Computed values

## As4 K2 Sn1 Zn3 (Cm)
r2SCAN+rVV10, harmonic results
root-mean-square displacement of Sn along one axis at 298 K by r2SCAN with dispersion forces: 0.106 Å